Relaxed structures from a DFT study of HF adsorbed on Ru/Si-terminated CsCl-type RuSi(110) precovered with 12.3 F per nm²

They can include metastable forms and reference structures, such as a clean host or a free molecule. Learned potentials proposed many of the starting structures, and made any amorphous part.

A slab (F13HRu32Si32), relaxed in rev-vdW-DF2 with the first 32 atoms held:
78
Lattice="10.1525 0 0 -3.3842 9.5719 0 0 0 22.5" pbc="T T F"
Ru 0.846 1.196 6
Si 3.384 1.196 6
Ru 5.922 1.196 6
Si 8.46 1.196 6
Si 0 3.59 6
Ru 2.538 3.59 6
Si 5.076 3.59 6
Ru 7.614 3.59 6
Ru -0.846 5.982 6
Si 1.692 5.982 6
Ru 4.23 5.982 6
Si 6.768 5.982 6
Si -1.692 8.375 6
Ru 0.846 8.375 6
Si 3.384 8.375 6
Ru 5.922 8.375 6
Si 0 0 8.072
Ru 2.538 0 8.072
Si 5.076 0 8.072
Ru 7.614 0 8.072
Ru -0.846 2.393 8.072
Si 1.692 2.393 8.072
Ru 4.23 2.393 8.072
Si 6.768 2.393 8.072
Si -1.692 4.786 8.072
Ru 0.846 4.786 8.072
Si 3.384 4.786 8.072
Ru 5.922 4.786 8.072
Ru -2.538 7.179 8.072
Si 0 7.179 8.072
Ru 2.538 7.179 8.072
Si 5.076 7.179 8.072
Ru 0.842 1.186 9.972
Ru 2.548 3.593 9.956
Ru 4.231 5.963 9.963
Ru 5.939 8.381 9.955
Si 0.077 3.558 10.145
Ru 7.632 3.605 10.088
Ru -0.901 5.97 10.146
Si 3.487 8.337 10.136
Ru 0.871 8.397 10.087
Si 3.321 1.21 10.23
Ru 5.858 1.191 10.16
Si 8.428 1.179 10.216
Si 6.694 5.94 10.186
Si 1.648 5.97 10.212
Si -1.635 8.398 10.233
Si 5.08 3.579 10.283
Ru 7.174 7.452 12.012
Ru -0.764 2.283 12.124
Ru 3.703 2.739 12.134
Ru 1.111 4.58 12.106
Ru 2.655 7.048 12.102
Si 2.039 9.335 12.148
Ru 4.487 9.376 12.112
Ru 2.379 0.113 12.169
Si -1.362 4.609 12.175
Ru 5.752 4.883 12.172
Si 0.059 0.094 13.004
Si 1.455 2.292 13.002
Si 4.926 7.106 12.991
Si 3.432 4.951 13.063
F 4.754 0.339 13.518
F 8.223 5.379 13.518
F 6.606 3.181 13.813
F -0.242 7.802 13.772
Si 7.99 2.304 14.018
Si 1.208 7.04 13.984
F 7.36 0.817 14.334
F 0.652 5.527 14.334
F 1.616 2.352 14.648
F 4.197 2.462 14.649
F 5.133 7.102 14.595
F -3.299 9.502 14.615
F 3.349 4.918 14.679
H 3.326 2.5 15.029
F 8.524 2.797 15.432
F 1.705 7.588 15.391

A slab (F13HRu32Si32), relaxed in rev-vdW-DF2 with the first 32 atoms held:
78
Lattice="10.1525 0 0 -3.3842 9.5719 0 0 0 22.5" pbc="T T F"
Ru 0.846 1.196 6
Si 3.384 1.196 6
Ru 5.922 1.196 6
Si 8.46 1.196 6
Si 0 3.59 6
Ru 2.538 3.59 6
Si 5.076 3.59 6
Ru 7.614 3.59 6
Ru -0.846 5.982 6
Si 1.692 5.982 6
Ru 4.23 5.982 6
Si 6.768 5.982 6
Si -1.692 8.375 6
Ru 0.846 8.375 6
Si 3.384 8.375 6
Ru 5.922 8.375 6
Si 0 0 8.072
Ru 2.538 0 8.072
Si 5.076 0 8.072
Ru 7.614 0 8.072
Ru -0.846 2.393 8.072
Si 1.692 2.393 8.072
Ru 4.23 2.393 8.072
Si 6.768 2.393 8.072
Si -1.692 4.786 8.072
Ru 0.846 4.786 8.072
Si 3.384 4.786 8.072
Ru 5.922 4.786 8.072
Ru -2.538 7.179 8.072
Si 0 7.179 8.072
Ru 2.538 7.179 8.072
Si 5.076 7.179 8.072
Ru 2.543 3.612 9.948
Ru 0.836 1.181 9.98
Ru 4.219 5.964 9.961
Ru 5.935 8.38 9.971
Ru 5.854 1.174 10.133
Ru 7.554 3.658 10.135
Ru -0.824 5.937 10.128
Si 6.774 6.033 10.104
Si 3.436 8.33 10.092
Ru 0.891 8.374 10.113
Si 8.447 1.223 10.195
Si 3.341 1.277 10.2
Si 0.071 3.518 10.168
Si 5.058 3.502 10.307
Si 1.685 6.003 10.256
Si -1.692 8.38 10.268
Ru 5.429 5.215 12.031
Ru 2.462 0.183 12.069
Ru -0.729 2.251 12.109
Si -1.343 4.587 12.121
Ru 1.131 4.584 12.115
Ru 7.39 7.154 12.079
Ru 4.388 9.493 12.127
Ru 3.77 2.8 12.22
Ru 2.805 7.029 12.183
Si 2.012 9.303 12.183
Si -3.304 9.44 12.781
Si 1.505 2.272 12.897
Si 5.086 7.413 13.115
Si 3.388 4.918 13.231
F 4.532 0.18 13.521
F 8.154 5.122 13.534
F -0.309 7.56 13.641
F 6.353 2.577 13.668
Si 1.174 6.915 13.922
Si 7.398 1.37 13.95
F 0.666 5.396 14.333
F 8.722 2.281 14.356
F -3.086 9.393 14.403
F 1.495 2.335 14.555
F 5.213 7.27 14.716
F 4.041 2.354 14.778
F 3.352 4.946 14.839
H 3.138 2.361 15.08
F 6.96 0.733 15.339
F 1.607 7.537 15.319

A slab (F13HRu32Si32), relaxed in rev-vdW-DF2 with the first 32 atoms held:
78
Lattice="10.1525 0 0 -3.3842 9.5719 0 0 0 22.5" pbc="T T F"
Ru 0.846 1.196 6
Si 3.384 1.196 6
Ru 5.922 1.196 6
Si 8.46 1.196 6
Si 0 3.59 6
Ru 2.538 3.59 6
Si 5.076 3.59 6
Ru 7.614 3.59 6
Ru -0.846 5.982 6
Si 1.692 5.982 6
Ru 4.23 5.982 6
Si 6.768 5.982 6
Si -1.692 8.375 6
Ru 0.846 8.375 6
Si 3.384 8.375 6
Ru 5.922 8.375 6
Si 0 0 8.072
Ru 2.538 0 8.072
Si 5.076 0 8.072
Ru 7.614 0 8.072
Ru -0.846 2.393 8.072
Si 1.692 2.393 8.072
Ru 4.23 2.393 8.072
Si 6.768 2.393 8.072
Si -1.692 4.786 8.072
Ru 0.846 4.786 8.072
Si 3.384 4.786 8.072
Ru 5.922 4.786 8.072
Ru -2.538 7.179 8.072
Si 0 7.179 8.072
Ru 2.538 7.179 8.072
Si 5.076 7.179 8.072
Ru 4.218 5.967 9.946
Ru 0.83 1.185 9.981
Ru 2.545 3.595 9.952
Ru 5.941 8.383 9.954
Ru 5.878 1.166 10.147
Ru 7.588 3.64 10.129
Si 3.458 8.339 10.093
Ru 0.911 8.376 10.133
Si 3.326 1.208 10.211
Si 8.444 1.213 10.241
Si 0.08 3.524 10.166
Ru -0.891 5.984 10.153
Si 6.744 5.978 10.156
Si -1.615 8.404 10.197
Si 5.093 3.545 10.259
Si 1.673 5.971 10.257
Ru 7.147 7.499 12.02
Ru 2.382 0.081 12.126
Ru -0.698 2.267 12.131
Ru 3.806 2.731 12.107
Si -1.371 4.593 12.111
Ru 1.109 4.583 12.122
Ru 5.491 5.154 12.085
Ru 2.824 7.011 12.188
Si 2.072 9.302 12.178
Ru 4.476 9.384 12.184
Si 1.563 2.274 12.929
Si 0.066 0.068 13.052
Si 3.385 4.827 13.18
Si 5.018 7.268 13.25
F 4.591 0.297 13.468
F 8.082 5.11 13.491
F 6.251 2.478 13.633
F -0.233 7.651 13.667
Si 7.382 1.354 13.934
Si 1.215 6.93 13.939
F 8.626 2.376 14.33
F 0.648 5.428 14.328
F 1.579 2.365 14.571
F -3.245 9.56 14.666
F 3.346 4.798 14.79
F 5.19 7.161 14.842
F 7 0.694 15.325
F 1.686 7.52 15.336
F 4.119 2.115 15.494
H 3.201 2.292 15.585

A slab (F12Ru32Si32), relaxed in rev-vdW-DF2 with the first 32 atoms held:
76
Lattice="10.1525 0 0 -3.3842 9.5719 0 0 0 22.5" pbc="T T F"
Ru 0.846 1.196 6
Si 3.384 1.196 6
Ru 5.922 1.196 6
Si 8.46 1.196 6
Si 0 3.59 6
Ru 2.538 3.59 6
Si 5.076 3.59 6
Ru 7.614 3.59 6
Ru -0.846 5.982 6
Si 1.692 5.982 6
Ru 4.23 5.982 6
Si 6.768 5.982 6
Si -1.692 8.375 6
Ru 0.846 8.375 6
Si 3.384 8.375 6
Ru 5.922 8.375 6
Si 0 0 8.072
Ru 2.538 0 8.072
Si 5.076 0 8.072
Ru 7.614 0 8.072
Ru -0.846 2.393 8.072
Si 1.692 2.393 8.072
Ru 4.23 2.393 8.072
Si 6.768 2.393 8.072
Si -1.692 4.786 8.072
Ru 0.846 4.786 8.072
Si 3.384 4.786 8.072
Ru 5.922 4.786 8.072
Ru -2.538 7.179 8.072
Si 0 7.179 8.072
Ru 2.538 7.179 8.072
Si 5.076 7.179 8.072
Ru 0.84 1.184 9.967
Ru 2.548 3.596 9.956
Ru 4.224 5.97 9.966
Ru 5.932 8.382 9.956
Si 0.088 3.558 10.149
Ru 7.642 3.602 10.09
Si 3.472 8.344 10.149
Ru 0.874 8.388 10.09
Si 3.313 1.161 10.184
Ru 5.864 1.185 10.154
Si 8.425 1.18 10.228
Si 5.119 3.597 10.237
Si 6.697 5.949 10.185
Ru -0.904 5.97 10.154
Si 1.656 5.966 10.228
Si -1.651 8.383 10.238
Ru 3.752 2.672 12.026
Ru 7.141 7.456 12.027
Ru -0.739 2.275 12.132
Ru 1.113 4.58 12.122
Ru 2.645 7.06 12.132
Ru 4.498 9.365 12.121
Ru 2.377 0.092 12.155
Si -1.354 4.593 12.183
Ru 5.758 4.876 12.155
Si 2.033 9.378 12.183
Si 0.063 0.096 13.024
Si 1.516 2.298 13.016
Si 3.446 4.882 13.027
Si 4.902 7.083 13.014
F 4.815 0.564 13.519
F 8.197 5.348 13.52
F 6.567 3.09 13.815
F -0.206 7.877 13.808
Si 7.994 2.281 14.022
Si 1.222 7.068 14.018
F 7.421 0.774 14.357
F 0.648 5.561 14.356
F 1.724 2.285 14.618
F 3.473 4.709 14.634
F 5.111 7.07 14.616
F -3.293 9.494 14.631
F 8.513 2.814 15.425
F 1.735 7.603 15.424
